RbAlO2 (rubidium aluminate) (Fd-3m, no. 227), ε_biax = +0.8% in the (111) plane | HSE06@PBE | theoretical E_gap 4.97 eV
TaWP2Cl2 (P-6m2) | PBEsol (remark: doubtful: the k-mesh, or the interpolation on it, may be too coarse) | DOS near EF (about ±0.2 eV) 0.531 states/eV per atom